DFT results

| Crystal | Functional | Remark | Result |
|---|---|---|---|
| silicon diffusion from Si²⁺ via O to Si⁴⁺ in model A of the Si(110)/SiO$_{2}$ interface (across-type hop 27, ∠Si–O–Si = 149°) | HSE06 | - | activation energy for migration 2.17 eV |
| P-doped a-Ti$_{0.62}$(Si,Ge)0.38/Si$_{0.5}$Ge$_{0.5}$ contact sample 2 (dopant on Si site 1, plane 3, coordination: 1 Ge + 3 Si) | r2SCAN (VASP, unrelaxed, k points: 4) | - | ΔE$_{seg}$ (bulk reference) -0.62 eV; electron SBH shift -0.512 eV |
| a Σ11(113) grain boundary in Ir with P for its roomy atom, in a 2-fold cell | r2SCAN | - | average segregation energy per defect -0.64 eV; excess volume 0.762 Å |
| As for Si in plane 1 (site 2, with 2 Mo and 3 Si as neighbours) at a contact of amorphous Mo0.33Si0.67 on Si, sample 1 | r2SCAN | - | added volume ΔV from the dopant 4.14 Å³; residual energy after dopant removal -4e-05 eV; absolute residual volume change after dopant removal 0.33 Å³ |
| As for Si in plane 5 (site 1, with 4 Si as neighbours) at a contact of amorphous Ti0.50Si0.50 on Si, sample 14 | HSE06 with spin–orbit coupling | - | ΔE$_{seg}$ (bulk reference) -0.42 eV; electron SBH shift -0.779 eV |
| variant 2 of the Ru (31-40) GB with C replacing the host atom at the large-volume site | r2SCAN (our DFT code, on a learned potential's structure) | - | specific resistance 1.009 fΩ m² |
| oxygen adlayer formed by exposing Nb(110) to 300 langmuirs of O$_{2}$ at 600 K | kinetic Monte Carlo on the mean of r2SCAN and BEEF-vdW | a bulk oxide is more stable | θ$_{O}$ 1 ML |
| Σ13(510) grain boundary in Cu (second structure) with O at interstitial site 2 | PET-MAD (a learned potential, grain ang: 18, relaxed ang: 12) | - | average segregation energy per defect -0.99 eV; grain boundary formation energy 0.55 J/m^2; excess volume 0.539 Å |
| Sb_Si defect at film site 1 of Si/a-Ti$_{0.50}$Si$_{0.50}$ interface sample 10 (coordination environment: 1 Ti, 3 Si) | HSE06 with spin–orbit coupling | - | ΔE$_{seg}$ (bulk reference) -0.73 eV; electron SBH shift -0.139 eV |
| B for Si in plane 4 (site 1, with 4 Si as neighbours) at a contact of amorphous Ti0.50Si0.50 on Si, wide sample 1 | r2SCAN (our DFT code, unrelaxed) | - | ΔE$_{seg}$ (bulk reference) -0.75 eV; electron SBH shift 0.293 eV |
| a Σ13(510) grain boundary in Mo with O for its roomy atom | r2SCAN (VASP, on a learned potential's structure, cutoff ev: 450, mesh ang: 32, semicore: True) | - | average segregation energy per defect -0.71 eV |
| the insertion of Al(CH3) into H3Si-PH2 | CCSD(T) at the basis limit | - | prereactive complex binding energy 11.58 kJ/mol; insertion barrier ΔE‡ 50.76 kJ/mol; ΔE of reaction -140.92 kJ/mol |
| atomic oxygen on the Zn monolayer supported on Os/Re(0001) at a strain of +3% | BEEF-vdW (VASP, free layers: 2, k points: 12, layers: 4, spin orbit: False) | - | adsorption energy of atomic oxygen at 1/4 monolayer coverage -2.11 eV; frequency of the oxygen vibration normal to the surface at 1/4 ML coverage 348 cm⁻¹ |
| atomic oxygen on the Co monolayer supported on Cu/Ni(111) at a strain of -2% | the mean of r2SCAN and BEEF-vdW | - | adsorption energy of atomic oxygen at 1/4 monolayer coverage -2.59 eV; differential O adsorption energy from 1/4 to 1/2 ML -1.64 eV; adsorption energy E$_{ads}$ of the O added between 1/2 and 1 ML -0.95 eV; ΔΦ at 1/4 ML 0.37 eV; frequency of the oxygen vibration normal to the surface at 1/4 ML coverage 513 cm⁻¹; ΔE$_{swap}$ of the top two layers with O adsorbed 0.43 eV per atom |
| O$_{2}$ on the vanadium (110) surface at an oxygen coverage of 3/8 monolayer (oxygen placed away from the pair) | the mean of r2SCAN and BEEF-vdW | - | activation barrier for dissociation of O$_{2}$ 0.00 eV; energy change on dissociative chemisorption of O$_{2}$ -8.92 eV; work function before O$_{2}$ adsorption 4.99 eV |
| oxygen adlayer formed by exposing Co(0001) to 50 langmuirs of O$_{2}$ at 300 K | r2SCAN (VASP, hop ceiling: 0.1) | - | differential adsorption energy ΔE$_{diff}$ of the last O adatoms -1.60 eV; mean E$_{ad}$ of atomic oxygen -2.56 eV |
| N-doped Ir Σ3(111) grain boundary (interstitial site 1, 2-fold supercell) | r2SCAN | - | excess volume 0.806 Å; specific resistance 0.834 fΩ m² |
| single H hop via Si⁰-Si²⁺-O (q = +1, Si(001)/SiO$_{2}$ interface, model A, entry no. 20, r(Si-Si) = 2.36 Å, θ(Si-O-Si) = 139°) | HSE06 (VASP, on relaxed structures, arrangements: 3, test path: True) | - | activation energy for migration 1.66 eV |
| Cu Σ3(110) twist GB (structure 2) containing interstitial S at site 3 and a monovacancy on the small-volume site | r2SCAN (VASP, on a learned potential's structure, coarse mesh) | - | average segregation energy per defect -0.98 eV |
| oxygen on a monolayer of Rh on Ir(111), after 100 L of O2 at 600 K | r2SCAN (VASP) | - | differential adsorption energy ΔE$_{diff}$ of the last O adatoms -1.69 eV; mean E$_{ad}$ of atomic oxygen -1.87 eV |
| Σ19(331) boundary in cobalt with fluorine replacing the host atom at the spacious site | r2SCAN | - | average segregation energy per defect -2.34 eV; grain boundary formation energy -1.44 J/m^2; excess volume 0.925 Å; specific resistance 1.528 fΩ m² |
| oxygen adsorbed on W(110) strained by +1% | the mean of r2SCAN and BEEF-vdW | - | adsorption energy of atomic oxygen at 1/4 monolayer coverage -4.19 eV; differential O adsorption energy from 1/4 to 1/2 ML -4.13 eV; adsorption energy E$_{ads}$ of the O added between 1/2 and 1 ML -3.61 eV; ΔΦ at 1/4 ML -0.05 eV; frequency of the oxygen vibration normal to the surface at 1/4 ML coverage 493 cm⁻¹; ΔE$_{swap}$ of the top two layers with O adsorbed 0.00 eV per atom |